{"formula": "Sr₃Ge₂B₆O₁₆", "sg": "P1̄", "xc": "r2SCAN", "formation energy [eV per atom]": -2.69}
{"formula": "InAlSe2", "sg": "I4/mcm", "xc": "r2SCAN+rVV10", "mean on site force constant (In) [N/m]": 50, "mean on site force constant (Al) [N/m]": 178, "mean on site force constant (Se) [N/m]": 121}